Calculated properties

gas-phase dissociation ScCl3(NHMe2) → ScCl2(NHMe2) + Cl | CCSD(T)//ωB97X-D3(BJ) (remark: not checked against measurements) | bond dissociation energy (BDE) at 0 K: 5.56 eV